crystal	case	method	result
2H-tungsten diselenide	shear strain of +3% between the [11-20] and [0001] directions	GFN1-xTB (tight binding)	strain energy per atom 0.873 meV per atom; tangential stress 0.474 GPa
antiferrodistortive strontium titanate	uniaxial strain ∥ [100]: +1%	PET-MAD-S 1.6 (machine-learned potential)	strain energy per atom 0.996 meV per atom; uniaxial stress (+ tensile, − compressive) 2.668 GPa